DFT results

Task: estimate the RPBE//rev-vdW-DF2 result for adsorbed CH3C(CH2)N on θ-CuAl2(101) with mixed Al/Cu termination (remark: the same calculation in rev-vdW-DF2 missed its lab check).
Answer: formation energy (against CH4(g), NH3(g) and H2(g)) 3.73 eV

Q: What does PBEsol on HSE06 geometries give for a hafnium dopant on a germanium site (Hf_Ge) in quartz-type germanium(IV) oxide (charge +1, spin 1/2, about C1 symmetry, nucleus: O with 2 Ge at 1.71 to 1.75 Å, 2.83 Å from the atom with the most spin)?
A: The isotropic ¹⁷O hyperfine coupling a is 0.24 MHz, the axial ¹⁷O hyperfine coupling b (A∥ = a + 2b) is -6.73 MHz, the quadrupole coupling eQVzz/h of ¹⁷O is -7.68 MHz and the net spin on the atom (in its Voronoi cell) is 0.041 electrons.

Task: estimate the r²SCAN-D4//ωB97X-D3(BJ) result for the gas-phase ligand exchange Ir(cod)Cp + AlH3 → IrH(cod) + AlH2Cp (cod: 1,5-cyclooctadiene) (remark: not checked against measurements; one step's saddle wasn't found in DFT).
Answer: transition-state enthalpy at 298 K (relative to the separated reactants, singlet path, step 1 of 2) 9.0 kJ/mol

Task: estimate the r²SCAN ΔSCF on r²SCAN+rVV10 geometries result for a Hf atom (in C12H33HfN4; bonded to 4 N, and to 2 O of the surface) of reacted Hf(NEtMe)4 (turned into C12H33HfN4 (with H from the slab, on O)) on OH-terminated amorphous HfO2 (6.7 OH nm⁻²) (coverage 0.42 per nm²) (remark: its lab check passed, but had no case like this; one small patch, and a learned potential made the glass; other products may be lower; less sure for a transition metal in a compound).
Answer: core-level Hf 4f7/2 binding-energy shift (relative to the substrate's own line) -0.82 eV, initial-state part of the Hf 4f7/2 shift (relative to the substrate's own line) -0.87 eV and final-state (screening) part of the Hf 4f7/2 shift (relative to the substrate's own line) 0.05 eV